Simulation summary

Calculations on Sc2CoSn6 (Cmmm) with r2SCAN+rVV10 yield a shear modulus of 46 GPa and a Young modulus of 115 GPa.